{"compound": "single Mg_Si defect 4.2 Å beneath the Si-terminated TaSi2(10-12) surface", "method": "rev-vdW-DF2", "h_Mg above the clean-surface top atomic plane [Å]": -4.09, "shift of Mg from its lattice site [Å]": 0.08, "closest magnesium–silicon contact distance [Å]": 2.59, "closest magnesium–tantalum contact distance [Å]": 2.75, "partial charge on Mg from Bader analysis [e]": 1.46, "maximum displacement of the host atoms [Å]": 0.23}
{"compound": "dissociation step *CHCHCHC → *CHCHC + *CH on the (111) facet of Pt", "method": "r2SCAN+rVV10//rev-vdW-DF2", "remark": "not checked against measurements", "reaction energy for separately adsorbed reactants and products [eV]": -0.37}
{"compound": "hydrogen-passivated Si(100)-2×1 surface with a single H on every dimer atom", "system": "Cl atom (in C3H7Cl2Si; bonded to Si; one of 2 alike) of the adsorbed product of the step Si-H* + Si(nPr)Cl3 → Si-Si(nPr)Cl2* + HCl, areal coverage of 0.85 per square nanometer", "method": "r2SCAN+rVV10", "remark": "the product may have lower forms", "interatomic distance between bonded Cl and Si atoms [Å]": 2.08, "height along the surface normal, measured from the adsorbate-free slab's topmost heavy atom [Å]": 3.0}
{"compound": "amorphous In-Ga-Zn oxide (In:Ga:Zn = 10:1:1)", "system": "O atom (of a hydroxyl; neighbours Zn at 1.98 Å (which has 5 O), Zn at 2.11 Å (4 O), In at 2.28 Å (5 O); H at 0.994 Å; 0.99 Å from the defect) at an O vacancy holding two H (charge +2; as one H on metal and a hydroxyl; the missing O was bonded to 2 In, 1 Ga and 1 Zn; nearest metals In at 2.1 Å, Zn at 2.2 Å, In at 2.2 Å, Ga at 2.4 Å and Ga at 3.7 Å)", "method": "LAK ΔSCF on r2SCAN geometries", "remark": "a learned potential made the glass; without the cell's charged background, about 0.2 eV higher per unit of positive charge", "ΔEB(O 1s) with respect to the pristine-film O average [eV]": 1.26}
{"compound": "silver (Ag)", "space_group": "No. 225", "system": "free-standing (111) slab, 1.19 nm thick,, 5 monolayers", "method": "PBEsol + non-self-consistent spin-orbit coupling on rescaled r2SCAN geometries", "DOS at EF [states/(eV atom)]": 0.277}
{"compound": "polar orthorhombic (Pca21) HfO2 with Ba on 3.12% of the cation sites and compensating vacancies on 1.56% of the O sites", "system": "(111) film at +1% biaxial strain, one quasi-random Hf31BaO63 cell", "method": "r²SCAN", "remark": "not checked against measurements", "computed Eg (counting any defect levels) [eV]": 4.53}
{"compound": "fourth intermediate in the aqueous cleavage of the Si-N bond of Si(NH2)(OH)2-NH2 (a cluster model of silicon nitride) by HF with H3O⁺", "system": "3 further explicit waters, etchant at 1 mol/L, its parts already together, associative path; at this point: adduct", "method": "ωB97M-V/SMD//B3LYP-D4", "Si-N WBO (bond to leaving group)": 0.46, "partial charge on the central Si from IAO population analysis [e]": 1.90, "IAO-derived partial atomic charge on the N being displaced [e]": -0.76, "Wiberg bond index of the newly formed Si–F bond": 0.58}
{"compound": "zincblende Ge0.5Si0.5", "system": "Hf_Ge, ordered host, charge-neutral defect with hafnium relaxed off-center", "method": "PBEsol", "remark": "from a small supercell, whose images affect the defect strongly", "on-site IFC of Hf (softest axis) [eV/Å²]": 6.0, "middle eigenvalue of the on-site force-constant matrix of Hf [eV/Å²]": 15.7, "on-site force constant of Hf along the stiffest direction [eV/Å²]": 15.7}
{"compound": "slab model of the cubic ZrO2 (100) surface (Fm-3m, free-standing, 2 cation layers)", "system": "both faces clean, not allowed to lower its symmetry", "method": "one-shot HSE06 on r2SCAN+rVV10 orbitals and geometries", "remark": "not checked against measurements; keeps its phase only while its symmetry is held", "surface energy γ (mean of both faces) [J m⁻²]": 2.78, "ΔE vs. bulk monoclinic (P21/c) [meV per cation]": 2414.1}
{"compound": "aqueous cleavage of the Zn-O bond of Zn(OH)(H2O)2-OGa(OH)2(H2O) (a cluster model of an oxide of In, Ga, Zn or Sn, such as IGZO or ITO) by oxalic acid", "system": "pathway with the entering group first bound to the metal, at 1 M etchant with 3 more explicit waters", "method": "LC-ωPBE-D3(BJ)/SMD//B3LYP-D4", "remark": "this method missed its lab check; includes the metal's uptake of water; the metal may hold too few waters; forms with a further bridge, which can be much lower, were left out", "ΔGRC relative to isolated reactants (T = 25 °C) [kJ mol⁻¹]": -40.0, "ΔG‡(TS1) vs. separated reactants (Zn–O formation, 25 °C) [kJ mol⁻¹]": -28.0, "Gibbs free energy of the first intermediate (bond intact, new non-water ligand on the metal) relative to the separated reactants at 25 °C [kJ mol⁻¹]": -55.4, "ΔG‡(TS2) with respect to the separated reactants for Zn–O bond formation at 25 °C [kJ mol⁻¹]": -39.2, "ΔG(IM2) relative to isolated reactants (bond unbroken, new metal-bound group other than H₂O, T = 25 °C) [kJ mol⁻¹]": -57.9, "G_rel of intermediate 3 (bond intact, new non-H2O ligand on metal, zero at separated reactants, 25 °C) [kJ mol⁻¹]": -67.5}
{"compound": "Ni3Pb2S2", "space_group": "No. 166", "system": "r2SCAN-relaxed structure", "method": "r²SCAN", "G/A (ballistic) across (0001) [×10¹⁵ S/m²]": 0.195, "G/A (ballistic) across (10-10) [×10¹⁵ S/m²]": 0.232, "G/A (ballistic) across (11-20) [×10¹⁵ S/m²]": 0.230, "G/A (ballistic) across (10-11) [×10¹⁵ S/m²]": 0.228}
{"compound": "a-In–Ga–Zn–O with cation ratio In:Ga:Zn = 2:1:2", "system": "O atom (bonded to 1 In and 3 Zn; 3.93 Å from the defect) at interstitial H (charge +1; as a hydroxyl; nearest metals Zn at 2.5 Å, Zn at 2.5 Å, Zn at 2.5 Å, In at 2.6 Å and In at 2.7 Å)", "method": "HSE06 on r2SCAN geometries", "remark": "such values missed their lab check; a learned potential made the glass; the structure isn't a minimum in HSE06", "¹⁷O quadrupole coupling C_Q (eQV_zz/h) [MHz]": -2.90}
{"compound": "a-In–Ga–Zn–O with cation ratio In:Ga:Zn = 5:1:3", "system": "O atom (bonded to 3 In at 2.11 to 2.31 Å), pristine structure from quench run 1", "method": "r2SCAN with semicore states", "remark": "such values missed their lab check; a learned potential made the glass", "¹⁷O quadrupole coupling C_Q (eQV_zz/h) [MHz]": -3.03}
{"compound": "low-density non-crystalline InGaZnO4 (mass density 4.75 g/cm³)", "system": "O atom (bonded to 3 In and 1 Ga; 2.70 Å from the defect) at an O vacancy (charge +2; the missing O was bonded to 3 In; nearest metals In at 2.2 Å, In at 2.3 Å, In at 2.6 Å, Ga at 3.3 Å and Zn at 3.7 Å)", "method": "r²SCAN", "remark": "not checked against measurements; a learned potential made the glass; includes a lasting rearrangement of the glass; without the cell's charged background, about 0.2 eV higher per unit of positive charge; with the core hole its sign may differ", "initial-state O 1s core-level shift (CLS) from the mean O binding energy in the defect-free film [eV]": 0.23, "O 1s binding energy shift in the initial-state approximation, relative to the same atom without the defect [eV]": 0.47}
{"compound": "interstitial H in amorphous In-Ga oxide (In:Ga = 1:1)", "system": "charge +1, as a hydroxyl whose O is bonded to Ga at 1.89 Å, In at 2.16 Å, In at 2.61 Å, with the next O 1.44 Å from H", "method": "r²SCAN", "remark": "a learned potential made the glass; this method's wavenumbers just missed their lab check", "O-H stretching vibration wavenumber without anharmonic correction [cm^-1]": 2301, "O–H distance [Å]": 1.040, "QB(H) [e]": 0.64}
{"compound": "amorphous indium zinc oxide with an atomic In:Zn ratio of 2:1", "system": "11 non-hydroxyl O atoms (those within 4 Å of the defect) at interstitial H (charge -1; as a hydroxyl; nearest metals Zn at 2.2 Å, In at 2.6 Å, Zn at 2.9 Å, In at 3.1 Å and In at 3.1 Å)", "method": "r²SCAN", "remark": "not checked against measurements; a learned potential made the glass; the structure isn't a minimum in HSE06; it may ionize in a larger cell; metals trap two of the electrons, and in HSE06 such forms are almost never as stable as charge +1; includes a lasting rearrangement of the glass; without the cell's charged background, about 0.2 eV higher per unit of positive charge", "average initial-state O 1s BE shift vs. the same atoms in the defect-free cell [eV]": 0.01}
{"compound": "fluorinated (0001) surface of α-Al2O3 with a bridging F density of 15.3 nm⁻²", "system": "surface Al atom (bonded to 3 F and 3 O; 0.8 Å below the surface's top heavy atom; one of 14 alike)", "method": "r2SCAN ΔSCF on r2SCAN+rVV10 geometries", "remark": "its lab check passed, but had no case like this", "aluminum 2p3/2 core-electron binding energy shift (ΔCEBE) from the same level in the substrate [eV]": 0.40, "initial-state component of the Al 2p3/2 binding energy shift with respect to the substrate line [eV]": -0.04, "final-state contribution to the Al 2p3/2 core-level shift relative to the substrate peak [eV]": 0.44}
{"compound": "Si(nPr)(OMe)3 adsorbed on hydroxylated anatase TiO2(001), with 4.7 terminal OH per nm²", "system": "adsorbed without dissociation, 0.78/nm²", "method": "r2SCAN+rVV10", "remark": "the real surface's reconstruction is left out", "net charge of the adsorbed species by Bader partitioning [e]": 0.24, "adsorption-induced change in vacuum level, ΔE_vac [eV]": -0.82}
{"compound": "Σ5 (210) symmetric tilt grain boundary about the [001] axis in L12 Al3Sc, with Sc substituting for Al", "system": "0.89 solute atoms/nm²", "method": "RPBE", "remark": "not checked against measurements", "ΔE_seg, most stable site, referenced to the like site in bulk Al3Sc (negative for binding) [eV]": -0.52}
{"compound": "the gas-phase dissociative electron attachment e⁻ + HfOBr2 → HfBr2⁻ + O", "method": "PBE0-D3(BJ)//ωB97X-D3(BJ)", "remark": "not checked against measurements", "thermodynamic threshold energy at 0 K [eV]": 5.88}
{"compound": "reaction CHC* → CH* + C* on Ni/Si-terminated NiSi(010) (axes b < a < c)", "method": "harmonic transition-state theory on r2SCAN+rVV10//rev-vdW-DF2", "remark": "the same calculation in rev-vdW-DF2 missed its lab check on barriers; the saddle has no imaginary mode on a rigid slab; the barrier may be too low, as DFT didn't follow the whole path", "log10 of the forward rate coefficient in s⁻¹ at 200 °C": 4.6, "log10 of the forward rate coefficient in s⁻¹ at 300 °C": 6.0, "log10 of the forward rate coefficient in s⁻¹ at 400 °C": 7.1, "log10 of the backward rate constant in site⁻¹ s⁻¹ at 300 °C and unit coverages": 2.7}
{"compound": "monoclinic (P21/c) Hf0.5Zr0.5O2 with Ga on 12.5% of the cation sites and compensating vacancies on 3.12% of the O sites", "system": "clamped to the polar phase's (111) plane at -2% biaxial strain, in its own lowest orientation, one quasi-random Hf14Zr14Ga4O62 cell", "method": "r2SCAN+rVV10", "remark": "not checked against measurements; the monoclinic phase is strongly distorted", "mean static dielectric constant at fixed strain": 20.1, "static permittivity normal to the film at fixed strain, with its long axis at about 55° to the film's normal, its twofold axis at about 55° to the film's normal and the normal within its acute angle": 20.2, "⟨ε∞⟩": 4.60, "lowest principal static κ at fixed strain": 15.9, "intermediate principal clamped static permittivity ε^S": 19.8, "maximum principal value of the clamped static dielectric tensor (constant strain)": 24.4}
{"compound": "wurtzite-structure AlN containing 8.33 at.% magnesium and 8.33 at.% zirconium relative to total cations", "system": "(0001) film, +3% biaxial strain, one Al40Mg4Zr4N48 SQS", "method": "LDA", "remark": "not checked against measurements", "open-circuit LA velocity along c, vL^D [km/s]": 8.89}
{"compound": "non-crystalline Sc2O3", "system": "reaction Sc-O + H2O → Sc-OH + H-O of one molecule with one Sc-O bond, one typical site with d(Sc–O) = 2.31 Å, CN(attacked Sc) = 7 O, CN(leaving O) = 4 Sc, ∠Sc–O–Sc = 90°, 100° and 132° to this bond", "method": "r2SCAN+rVV10", "remark": "not checked against measurements; a learned potential made the glass; other bonds change too; the search is unsure in glasses with a metal", "energy of the unreacted molecule adjacent to the bond vs. the isolated molecule and guest-free glass [eV]": 0.80}
{"compound": "gaseous Sb(OEt)⁻", "system": "doublet, anion of: ethoxoantimony", "method": "ωB97X-D3(BJ)", "net atomic charge of antimony in the Hirshfeld scheme [e]": -0.55, "stockholder (Hirshfeld) charge on the EtO ligand [e]": -0.45, "Hirshfeld Nα − Nβ for the Sb atom": 0.90, "ethoxy group spin population (Hirshfeld)": 0.10}
{"compound": "wurtzite gallium nitride", "system": "F_i, charge -1, atom: Ga with 4 N at 1.97 to 2.02 Å and 1 F at 1.98 Å, 2.0 Å from the defect", "method": "PBEsol ΔSCF on r2SCAN geometries", "remark": "such values missed their lab check, which had only other elements", "Ga 2p XPS chemical shift relative to the defect-free host [eV]": -0.52}
{"compound": "4H-silicon carbide", "system": "(Cl_C–H_i) defect complex, polytype 4H, total charge Q = 0, local symmetry Cs", "method": "r²SCAN", "H-Si bond distance at the defect site [Å]": 1.480, "total magnetic moment (spin contribution) [μ_B]": 0}
{"compound": "HI adsorbed on CoAl(110) exposing both Al and Co atoms", "method": "detailed balance with unit sticking on r2SCAN+rVV10//rev-vdW-DF2", "remark": "the same calculation in rev-vdW-DF2 missed its lab check on binding energies; the slab's lower magnetic state isn't used", "log10(k_des/s⁻¹) at 200 °C": 7.2, "log10(k_des/s⁻¹) at 300 °C": 8.4, "log10(k_des/s⁻¹) at 400 °C": 9.3}
{"compound": "alpha-quartz SiO2", "space_group": "P3221", "system": "Bi on Si's site, net spin 1 μB at charge 0 and 0 μB at charge -1", "method": "HISS", "remark": "this method missed its lab check", "acceptor ionization energy (0/-1) [eV]": 3.86, "acceptor level (0/-1) below Ec [eV]": 5.11}
{"compound": "gas-phase protolysis Ru(CH3)Cp(CO)2 + HCl → RuCpCl(CO)2 + CH4", "method": "transition-state theory with Eckart tunneling on PW6B95-D3(BJ)//ωB97X-D3(BJ)", "remark": "the same calculation in ωB97M-V missed its lab check on rates; one step's saddle wasn't found in DFT", "log10 k at 100 °C (high-pressure limit, k in cm³ molecule⁻¹ s⁻¹)": -24.9, "log10 k at 200 °C (high-pressure limit, k in cm³ molecule⁻¹ s⁻¹)": -22.4, "log10 k at 300 °C (high-pressure limit, k in cm³ molecule⁻¹ s⁻¹)": -20.8, "log10 k at 400 °C (high-pressure limit, k in cm³ molecule⁻¹ s⁻¹)": -19.6}
{"compound": "clean (111) surface of copper", "system": "tetrakis(tert-butoxo)hafnium adsorbed on a full inhibitor layer of butanethiol (bound by BuSH → C4H9S* + ½ H2; 6.1 per nm²), less one molecule per cell,, 1.48 nm² periodic slab model", "method": "optB88-vdW//r2SCAN+rVV10", "remark": "not checked against measurements", "molecular adsorption energy (negative if bound) [eV]": -1.23}
{"compound": "Pbcn-phase HfO2 with Y and Ta substituting 6.25% and 6.25% of the cations, respectively", "system": "zero stress, one Hf28Y2Ta2O64 special quasirandom structure (SQS)", "method": "r2SCAN+rVV10", "effective coordination number (ECN) of O": 2.9, "average bond length lav of O [Å]": 2.078}